DFT results

| Formula | Case | Functional | Remark | Result |
|---|---|---|---|---|
| CF2 adsorbed on graphite(0001) | non-dissociative adsorption, θ = 0.77 nm⁻² | r2SCAN+rVV10 | - | net QTAIM charge of the adsorbate -0.03 e; adsorption-induced work function change 0.05 eV |
| Al(C2H5)3 adsorbed on Al-terminated γ-TiAl(110) precovered with 2.9 CH3CH(CH3)O per nm² | cell cross-section 1.37 nm^2 | rev-vdW-DF2 | it may split as it lands | net atoms-in-molecules (AIM) charge of the adsorbate -0.34 e; work function change upon adsorption, ΔΦ 0.39 eV; maximum harmonic vibrational wavenumber of the adsorbate 3005 cm-1 |
| CH3C/RuAl(110) with mixed Al/Ru termination | - | rev-vdW-DF2 | - | net atoms-in-molecules (AIM) charge of the adsorbate -0.59 e; ΔΦ_ads at an area of 1.01 nm² per adsorbate -0.38 eV; maximum harmonic vibrational wavenumber of the adsorbate 2984 cm-1 |
| SiH2Cl2 on the GaN(10-10) surface, terminated by F on the outermost Ga and H on the outermost N, one per atom | non-dissociative adsorption, θ = 1.01 nm⁻² | r2SCAN+rVV10 | at best metastable, as a reacted form is lower in r2SCAN+rVV10 | net QTAIM charge of the adsorbate 0.04 e; vacuum-level change caused by the adsorbate -0.64 eV |
| CH3 adsorbed on Al-terminated θ-CuAl2(001) precovered with 1.1 iPr-amd per nm² | 1.83 nm² cell, iPr-amd: N,N'-diisopropylacetamidinate | rev-vdW-DF2 | - | net atoms-in-molecules (AIM) charge of the adsorbate -0.75 e; work function change upon adsorption, ΔΦ 0.09 eV; maximum harmonic vibrational wavenumber of the adsorbate 2989 cm-1 |
| atomic H adsorbed on Si-terminated tetragonal WSi2(112) precovered with 4.8 CH per nm² | 1.24 nm² cell | rev-vdW-DF2 | the surface itself rearranges | net atoms-in-molecules (AIM) charge of the adsorbate -0.64 e; work function change upon adsorption, ΔΦ 0.02 eV; maximum harmonic vibrational wavenumber of the adsorbate 1986 cm-1 |
| CH3N(CH2)CH2 adsorbed on Al/Cu-terminated η2-CuAl(001) (axes b < c < a) | - | rev-vdW-DF2 | - | net atoms-in-molecules (AIM) charge of the adsorbate -1.51 e; ΔΦ_ads at an area of 1.23 nm² per adsorbate -0.37 eV; maximum harmonic vibrational wavenumber of the adsorbate 3014 cm-1 |
| NH3 adsorbed on Mo(321) already carrying 10.8 F adatoms per square nanometre | cell cross-section 1.11 nm^2 | rev-vdW-DF2 | - | net atoms-in-molecules (AIM) charge of the adsorbate 0.16 e; work function change upon adsorption, ΔΦ -0.64 eV; maximum harmonic vibrational wavenumber of the adsorbate 3457 cm-1 |
| atomic F adsorbed on Al-terminated Al3Ta(110) precovered with 8.6 F per nm² | 1.4 nm² cell | rev-vdW-DF2 | the surface itself rearranges | net atoms-in-molecules (AIM) charge of the adsorbate -0.87 e; work function change upon adsorption, ΔΦ 0.29 eV; maximum harmonic vibrational wavenumber of the adsorbate 599 cm-1 |
| COS adsorbed on Si(111), with one H on each top Si atom | coverage 0.87 per nm², intact | r2SCAN+rVV10 | - | net QTAIM charge of the adsorbate -0.01 e; vacuum-level change caused by the adsorbate -0.06 eV |
| Ru(acac)3 on Ru(0001) precovered with 15.7 × 10¹⁴ Zn atoms/cm² | 1.59 nm² cell, acac: acetylacetonate | rev-vdW-DF2 | - | net atoms-in-molecules (AIM) charge of the adsorbate 0.01 e; work function change upon adsorption, ΔΦ -0.69 eV; maximum harmonic vibrational wavenumber of the adsorbate 3107 cm-1 |
| MoF6 adsorbed on bare MgO(100) | coverage 0.71 per nm², intact | r2SCAN+rVV10 | a bond of the surface opens | net QTAIM charge of the adsorbate -0.66 e; vacuum-level change caused by the adsorbate 1.04 eV |
| enol Hacac on the unpassivated niobium (110) surface | non-dissociative adsorption, θ = 0.81 nm⁻² | r2SCAN+rVV10 | at best metastable, as a reacted form is lower in r2SCAN+rVV10 | net QTAIM charge of the adsorbate -1.79 e; adsorption-induced work function change -0.85 eV |
| NF3 on an a-HfO2 slab with a surface density of 6.7 F per nm² | non-dissociative adsorption, θ = 0.84 nm⁻² | r2SCAN+rVV10 | one small patch, and a learned potential made the glass; the surface is metastable, as it has a lower form; at best metastable, as a reacted form is lower in r2SCAN+rVV10 | net QTAIM charge of the adsorbate 0.00 e; vacuum-level change caused by the adsorbate -0.16 eV |
| CHOH adsorbed on the (211) face of iridium already covered with 1.6 cyclopentadienyl ligands per square nanometer | cell cross-section 1.82 nm^2 | rev-vdW-DF2 | - | net atoms-in-molecules (AIM) charge of the adsorbate -0.17 e; work function change upon adsorption, ΔΦ 0.04 eV; maximum harmonic vibrational wavenumber of the adsorbate 3289 cm-1 |
| cyclo[C(CH2CH3)(SiCl2)CHCHCHCH] on NiSi(010) with mixed Ni–Si termination (cell axes ordered b < a < c) | - | rev-vdW-DF2 | - | net atoms-in-molecules (AIM) charge of the adsorbate -1.24 e; ΔΦ_ads at an area of 1.73 nm² per adsorbate -0.33 eV; maximum harmonic vibrational wavenumber of the adsorbate 3078 cm-1 |
| CO2 adsorbed on Si-terminated NiSi2(111) precovered with 7.8 CO per nm² | 1.15 nm² cell | rev-vdW-DF2 | the surface itself rearranges; the layer rearranges into a lower form than its reference; the layer has a lower arrangement that the search missed; the layer is metastable | net atoms-in-molecules (AIM) charge of the adsorbate -1.47 e; work function change upon adsorption, ΔΦ 0.27 eV; maximum harmonic vibrational wavenumber of the adsorbate 1684 cm-1 |
| SiH2(NEt2)2 adsorbed on amorphous Al2O3 with 7.2 F per nm² | non-dissociative adsorption, θ = 0.45 nm⁻² | r2SCAN+rVV10 | one small patch, and a learned potential made the glass; the surface is metastable, as it has a lower form | net QTAIM charge of the adsorbate 0.08 e; vacuum-level change caused by the adsorbate -0.94 eV |
| CHCHCCC/CoSi2(110) with mixed Co/Si termination | - | rev-vdW-DF2 | - | net atoms-in-molecules (AIM) charge of the adsorbate -2.27 e; ΔΦ_ads at an area of 1.21 nm² per adsorbate -0.28 eV; maximum harmonic vibrational wavenumber of the adsorbate 3055 cm-1 |
| Al(CH3CH(CH2)CH3)Br adsorbed on Al-terminated D023-ZrAl3(110) | - | rev-vdW-DF2 | - | net atoms-in-molecules (AIM) charge of the adsorbate -0.58 e; ΔΦ_ads at an area of 1.47 nm² per adsorbate 0.01 eV; maximum harmonic vibrational wavenumber of the adsorbate 2999 cm-1 |
| AlCl4 adsorbed on Al-terminated Ni2Al3(10-11) | - | rev-vdW-DF2 | some starts fell apart, so it may be short-lived | net atoms-in-molecules (AIM) charge of the adsorbate -1.95 e; ΔΦ_ads at an area of 1.21 nm² per adsorbate 1.05 eV; maximum harmonic vibrational wavenumber of the adsorbate 502 cm-1 |
| adsorbed H atom on the mixed Al–Rh termination of RhAl(110) in the presence of preadsorbed I (4.9 atoms nm⁻²) | cell cross-section 1.01 nm^2 | rev-vdW-DF2 | - | net atoms-in-molecules (AIM) charge of the adsorbate -0.34 e; work function change upon adsorption, ΔΦ -0.05 eV; maximum harmonic vibrational wavenumber of the adsorbate 1070 cm-1 |
| additional Br atom adsorbed on the Si-terminated (10-12) surface of NbSi2 carrying 6.5 preadsorbed Br per nm² | cell cross-section 1.53 nm^2 | rev-vdW-DF2 | the surface itself rearranges | net atoms-in-molecules (AIM) charge of the adsorbate -0.50 e; work function change upon adsorption, ΔΦ 0.14 eV; maximum harmonic vibrational wavenumber of the adsorbate 147 cm-1 |
| Hf(NMe2)4 adsorbed on AlN(10-10), with one NH2 on each top Al and one H on each top N | coverage 1.08 per nm², intact | r2SCAN+rVV10 | - | net QTAIM charge of the adsorbate -0.02 e; vacuum-level change caused by the adsorbate 0.69 eV |
| adsorption of WCl5 on Ta-terminated θ-TaN(0001) (bare) | non-dissociative adsorption, θ = 1.12 nm⁻² | r2SCAN+rVV10 | partly dissociated, with a bond stretched by over 18%; the surface is metastable, as it has a lower form; at best metastable, as a reacted form is lower in r2SCAN+rVV10 | net QTAIM charge of the adsorbate -2.17 e; adsorption-induced work function change 0.37 eV; adsorbate spin magnetic moment from Hirshfeld partitioning (absolute value) 0.84 μB |
| SiH3 adsorbed on Si-terminated MnP-type RhSi(011) (axes b < a < c) precovered with 4.4 PF3 per nm² | 1.58 nm² cell | rev-vdW-DF2 | - | net atoms-in-molecules (AIM) charge of the adsorbate 0.10 e; work function change upon adsorption, ΔΦ -0.10 eV; maximum harmonic vibrational wavenumber of the adsorbate 2200 cm-1 |
| Cl adatom on Al/Ni-terminated NiAl(110) at an initial Ni adatom coverage of 22.4 nm⁻² | cell cross-section 0.94 nm^2 | rev-vdW-DF2 | the surface itself rearranges; the layer rearranges into a lower form than its reference | net atoms-in-molecules (AIM) charge of the adsorbate -0.47 e; work function change upon adsorption, ΔΦ 0.12 eV; maximum harmonic vibrational wavenumber of the adsorbate 260 cm-1 |
| BF3-adsorbed hydroxylated wurtzite ZnO(0001) slab with 5.6 bridging OH/nm² | non-dissociative adsorption, θ = 0.92 nm⁻² | r2SCAN+rVV10 | the slab has an unscreened polarization field; a bond of the surface opens | net QTAIM charge of the adsorbate -0.06 e; vacuum-level change caused by the adsorbate 1.68 eV |
| dicobalt hexacarbonyl tert-butylacetylene adsorbed on clean Ti(0001) | non-dissociative adsorption, θ = 0.84 nm⁻² | r2SCAN+rVV10 | partly dissociated, with a bond stretched by over 18%; may include a change of the slab's magnetic state; the slab's magnetism is unchecked; the slab's magnetism is probably much exaggerated; at best metastable, as a reacted form is lower in r2SCAN+rVV10; some Bader basins are ill defined | net QTAIM charge of the adsorbate -7.69 e |
| SiH3CH3 adsorbed on Co/Si-terminated CoSi(100) precovered with 20.5 Co per nm² | 1.17 nm² cell | rev-vdW-DF2 | a pose with a barely broken bond is lower; an adsorbed state may be short-lived; it may split as it lands | net atoms-in-molecules (AIM) charge of the adsorbate -0.03 e; work function change upon adsorption, ΔΦ -0.19 eV; maximum harmonic vibrational wavenumber of the adsorbate 3018 cm-1 |
| MoOBr adsorbed on the Si-terminated Mo3Si(110) surface pre-covered by 11.8 O nm⁻² | cell cross-section 1.35 nm^2 | rev-vdW-DF2 | the surface itself rearranges; the layer rearranges into a higher form than its reference, and a lower one may exist; the layer has a lower arrangement that the search missed | net atoms-in-molecules (AIM) charge of the adsorbate -0.96 e; work function change upon adsorption, ΔΦ -0.07 eV; maximum harmonic vibrational wavenumber of the adsorbate 636 cm-1 |
| Sn(NMe2)4 adsorbed on fluorinated rutile TiO2(110), with 5.2 terminal F and 5.2 bridging F per nm² | non-dissociative adsorption, θ = 0.87 nm⁻² | r2SCAN+rVV10 | the gap nearly closes, so it's sensitive to the cell and method; the surface is metastable, as it has a lower form | net QTAIM charge of the adsorbate 1.55 e; vacuum-level change caused by the adsorbate -2.79 eV; adsorbate spin magnetic moment from Hirshfeld partitioning (absolute value) 1.75 μB |